Calculated properties

OFR2 run on cubic Ta3Pd [No. 223] finished: average DOS within approximately ±0.4 eV of the Fermi level = 1.002 states/eV per atom
PET-OMat-S (machine-learned potential) run on orthorhombic BaCu2Al3 [No. 63], neutral Ba vacancy, 24 atoms per supercell, pure elements as reference finished: energy of formation = 2.0 eV
HSE06 run on tetragonal Ba2TiRuO6 [No. 123], F on the O site (next to 2 Ru), sublattice concentration 1/18 (remark: doubtful: it includes the strain energy of another functional's geometry) finished: energy of substitution = -1.7 eV
r2SCAN+SOC run on monoclinic Zr2Ti3NbN6 [No. 6], neutral Zr-on-Ti antisite defect (site 1 of 3), 24-atom supercell finished: average DOS within approximately ±0.4 eV of the Fermi level = 0.361 states/eV per atom
r2SCAN+rVV10 run on orthorhombic PdAu2Al6 (001) surface [No. 71], 6.3 Å thick film (remark: doubtful) finished: average DOS within approximately ±0.2 eV of the Fermi level = 0.407 states/eV per atom
PBEsol run on monoclinic Rb2SrSn2Se4 [No. 12] finished: heat of formation = -1.1 eV per atom
r2SCAN run on ZrTiCu, (110) film, roughly 9 Å in thickness, outermost Cu sites occupied by Au (remark: doubtful) finished: electron work function = 4.0 eV
r2SCAN+D3(BJ)-ATM run on tetragonal Pd5Ag4Zn (110) surface [No. 123], 8.0 Å thick film (remark: doubtful: it includes the strain energy of another functional's geometry) finished: surface formation energy = 1.6 J/m2